Si3C (space group R3m), (11-20) surface, 6.6 Å film | Tersoff (force field) | γ<sub>surf</sub>: 1.41 J/m2
CoRu(001) surface (space group P2/m), 6.4 Å thick film | PBE | γ<sub>surf</sub>: 2.28 J/m2
AlInN<sub>2</sub>(110) surface (space group I-42d), 8.3 Å thick film | rev-vdW-DF2 (remark: doubtful: it includes the strain energy of another functional's geometry) | γ<sub>surf</sub>: 2.01 J/m2
hexagonal NiSe(10-10) surface (space group P6<sub>3</sub>/mmc), 12.5 Å thick film | MACE-MPA-0 (machine-learned potential) | γ<sub>surf</sub>: 0.47 J/m2
CdHgSe2 (space group P3m1), (11-20) surface, 4.3 Å film | PET-OMAD-S (machine-learned potential) | γ<sub>surf</sub>: 0.21 J/m2
ZrHfSi<sub>2</sub>(010) surface (space group Pmc2<sub>1</sub>), 15.9 Å thick film | PBE | γ<sub>surf</sub>: 2.28 J/m2
NiPd<sub>2</sub>IrSi<sub>2</sub>(11-20) surface (space group P3m1), 7.9 Å thick film | r2SCAN (remark: doubtful: it includes the strain energy of another functional's geometry) | γ<sub>surf</sub>: 1.82 J/m2
CuPt-type InGaAs<sub>2</sub>(11-20) surface, 4.2 Å thick film | MACE-MPA-0 (machine-learned potential) | γ<sub>surf</sub>: 0.42 J/m2